Computed values

scalar-relativistic r2SCAN run on pair of neutral K and Pd atoms in vacuum, unrestricted formalism, lowest electronic state obtained finished: ⟨S²⟩ at 0.6 Å = 0.76, ⟨S²⟩ at 0.7 Å = 0.75, ⟨S²⟩ at 0.8 Å = 0.75, ⟨S²⟩ at 0.9 Å = 0.75, ⟨S²⟩ at 1 Å = 0.75, ⟨S²⟩ at 1.1 Å = 0.75
r2SCAN ΔSCF on r2SCAN+rVV10 geometries run on bare monoclinic HfO2(001), surface Hf atom (bonded to 5 O, and to S of the adsorbate; 0.8 Å below the adsorbate-free surface's top heavy atom) beside reacted EtSH (split into C2H5S (on Hf) and H (on O)), coverage 0.95 per nm² (remark: its lab check passed, but had no case like this; the surface is metastable, as it has a lower form; other products may be lower; less sure for a transition metal in a compound) finished: XPS chemical shift of Hf 4f7/2 from the substrate component = -0.18 eV, initial-state term of ΔE_B(Hf 4f7/2) relative to the substrate line = -0.20 eV, final-state contribution to the Hf 4f7/2 core-level shift relative to the substrate peak = 0.02 eV
transition-state theory on HSE06-D3(BJ)//r2SCAN+rVV10 run on amorphous SiO2 with 4.1×10¹⁴ OH/cm², CF3C2H4SH adsorbed, 1.45 nm² surface unit cell (remark: not checked against measurements; one patch of a glass that a learned potential made; the slab has a lower form) finished: Arrhenius E_a for molecular desorption at 250 °C = 0.65 eV, base-10 logarithm of the rate constant for desorption of the intact molecule in s⁻¹ at 150 °C = 9.6, base-10 logarithm of the rate constant for desorption of the intact molecule in s⁻¹ at 250 °C = 11.1, base-10 logarithm of the rate constant for desorption of the intact molecule in s⁻¹ at 350 °C = 12.1, base-10 logarithm of the rate constant for desorption of the intact molecule in s⁻¹ at 450 °C = 12.8
r2SCAN+rVV10 on rescaled PBEsol geometries run on titanium nitride TiN (Fm-3m), (375) face, unreconstructed, vicinal to N-ended (111), lowest-energy edge termination in PBEsol at midway chemical potentials, whose least coordinated atom is N with 3 neighbours, with 1 fewer N atom per period than the crystal and its terraces would have (remark: not checked against measurements) finished: specific surface energy (chemical potentials midway between the pure elements' limits) = 2.97 J/m²
r2SCAN+rVV10 run on initially bare Mo(100), after adsorbing 10.1 N per nm², 0.79 nm² cell (remark: a rebuilt layer, which a real surface needn't reach; r2SCAN+rVV10's magnetism here may be an artefact) finished: n_bb,broken per simulation cell = 4
HSE run on monoclinic Ga2O3, nickel atom occupying a gallium lattice site (NiGa), charge -1, spin 1, on the Ga site with 6 O at a mean 2.00 Å, about Cs symmetry, nucleus: Ni with 6 O at 2.01 to 2.14 Å, part of the defect and with the most spin (remark: not checked against measurements) finished: nickel-61 quadrupolar coupling constant C_Q = -8.27 MHz, η = 0.42
HSE06 ΔSCF on r2SCAN+rVV10 geometries run on (0001) surface of β-Si3N4 with NH2 and NH coverages of 6.0 and 6.0 nm⁻², C atom (in C13H17HfO; bonded to 3 C and Hf; one of 2 alike) of the adsorbed product of the step N-H* + Hf(MeCp)2Me(OMe) → N-Hf(MeCp)2(OMe)* + CH4, adsorbate coverage of 0.67 per nm² (remark: not checked against measurements; the product may have lower forms) finished: core-level C 1s binding-energy shift (relative to C bonded to 3 C and Hf in gaseous Hf(MeCp)2Me(OMe)) = -0.90 eV
r2SCAN-D4//PBE0-D3(BJ) run on gas-phase reaction [B(NH2)3]2 → 2 B(NH2)3 (remark: not checked against measurements; the dimer is a loose pair) finished: enthalpy change of dissociation at 298 K = 16.1 kJ mol⁻¹
B2GP-PLYP-D3(BJ)//ωB97X-D3(BJ) run on gas-phase bond fission of CF3CN yielding CF3C + N, parent molecule: trifluoroacetonitrile (remark: not checked against measurements) finished: ΔE_diss(0 K) = 9.24 eV
PBE0-D4//rev-vdW-DF2 run on sublimation 1/2 Cu2(C10H19N2)2(s) → CuC10H19N2(g) (C10H19N2 has SMILES CC(C)(C)N=C1CCC(C)(C)[N-]1), molecular solid, P21/c, 2 f.u. per primitive cell (remark: the same calculation in rev-vdW-DF2 missed its lab check on differences between like compounds) finished: electronic sublimation energy (no vibrational corrections) = 295.7 kJ mol⁻¹, solid-to-gas enthalpy change at 298 K = 288.9 kJ mol⁻¹
r²SCAN run on rock-salt TaC finished: length of lattice vector a = 4.4619 Å; vs experiment: a = 4.46 Å (fcc)
HSE06 ΔSCF on r2SCAN+rVV10 geometries run on hydroxylated (-111) surface of monoclinic ZrO2 with 4.5 bridging OH groups per nm², O atom (in CH3O3S; bonded to S; accepting an H bond from O) of reacted MeSO3H (split into CH3O3S (on Zr) and H (on O)), adsorbate coverage of 0.75 per nm² (remark: its lab check passed, but had no case like this; other products may be lower) finished: O 1s binding energy (referenced to the vacuum level of the adsorbate-free surface, calibrated to one measured line) = 537.01 eV, XPS chemical shift of O 1s from the substrate component = 2.38 eV
ωB97X-D3(BJ) run on ligand redistribution AlH(CH3)2(g) + Zn(C2H5)2(g) → AlH(C2H5)(CH3)(g) + Zn(C2H5)(CH3)(g) finished: bond length r(Al–C) (reactant 1, reacting bond) = 1.95 Å, first-reactant Mayer bond order for the Al–C bond that undergoes reaction = 1.06, Hirshfeld atomic charge on aluminum in reactant 1 = 0.55 e, R_Zn–C (reacting bond in reactant 2) = 1.96 Å, Zn–C Mayer bond order in the second reactant (reacting bond) = 0.97, q_Hirshfeld(Zn) in reactant 2 = 0.48 e
rev-vdW-DF2 run on splitting of chemisorbed C2H6 into adsorbed C2H5 and a hydrogen adatom on Al-terminated RuAl(100) finished: stretched C-H bond length in the TS geometry (bond breaking) = 1.53 Å, TS imaginary mode frequency with a frozen slab (absolute value) = 1336 cm⁻¹, net Bader charge on the adsorbate in the activated complex = -0.63 e, ZPE correction to E_a,fwd = -0.16 eV
GGA-PBEsol run on wurtzite GaN with Mg on 18.8% of the cation sites and compensating vacancies on 6.25% of the N sites, no applied stress, one SQS realization with cell contents Ga39Mg9N45 (remark: not checked against measurements) finished: static relative permittivity ε_r normal to c at constant strain = 10.57, ε_zz (static, z ∥ c) at constant strain = 11.67
scalar-relativistic LDA run on pair of neutral Cd and W atoms in vacuum, most stable electronic state found, E = 0 for the dissociated atoms (remark: not checked against measurements) finished: interatomic potential at 0.4 Å = 7909.4 eV, interatomic potential at 0.45 Å = 5455.0 eV, interatomic potential at 0.5 Å = 3862.7 eV, interatomic potential at 0.6 Å = 2090.8 eV, interatomic potential at 0.7 Å = 1195.4 eV, interatomic potential at 0.8 Å = 698.2 eV